Computed values

At the PBEsol on HSE06 geometries level, Au on Zr's site in monoclinic ZrO2 [P21/c] (charge 0, spin 1/2, about C1 symmetry, nucleus: O with 1 Au at 1.98 Å and 2 Zr at 2.11 to 2.16 Å, 2.78 Å from the atom with the most spin) (remark: this charge is never the stable one) shows an isotropic hyperfine interaction with the oxygen-17 nucleus of -4.41 MHz, a ¹⁷O dipolar hyperfine coupling T (A∥ = a_iso + 2T) of -3.83 MHz, a ¹⁷O NQCC of -7.05 MHz and a N↑ − N↓ in the atom's Voronoi cell of 0.022 electrons.